At the PW91 level, hexagonal diamond silicon (uniaxially strained by +1% along [1-100]) shows a ΔE vs. the undeformed cell of 1.032 meV per atom and a uniaxial stress σ (positive in tension) of 1.638 GPa.
According to PBEsol, Ta2Nb3C5 (space group Immm) has a formation enthalpy of -0.66 eV atom⁻¹.